DFT results

We ran r²SCAN on Ti4GaAs (P4/mcc) and found that its permittivity at 633 nm (ε1) is 0.55 and its permittivity at 633 nm (ε2) is 23. When orthorhombic SrAu6Bi2 (No. 71) is calculated with r²SCAN, the permittivity at 633 nm (ε1) is -4.3 and the permittivity at 633 nm (ε2) is 21. We ran r²SCAN on LaIrAl (Pbcm) and found that its permittivity at 633 nm (ε1) is 6.4 and its permittivity at 633 nm (ε2) is 25. We ran r²SCAN on trigonal CuAg8 (No. 162) and found that its permittivity at 633 nm (ε1) is -16 and its permittivity at 633 nm (ε2) is 1.1. We ran r²SCAN on orthorhombic Mg8Au2In (No. 44) and found that its permittivity at 633 nm (ε1) is -27 and its permittivity at 633 nm (ε2) is 23. We ran r²SCAN on Y3Au4Zn4 (Immm) and found that its permittivity at 633 nm (ε1) is -10 and its permittivity at 633 nm (ε2) is 11. We ran r²SCAN+rVV10 on rhombohedral ZrF (No. 166) and found that its permittivity at 633 nm (ε1) is 8.8 and its permittivity at 633 nm (ε2) is 10. We ran r²SCAN on tetragonal Ti3NbZn2 (No. 123) and found that its permittivity at 633 nm (ε1) is 3.3 and its permittivity at 633 nm (ε2) is 23.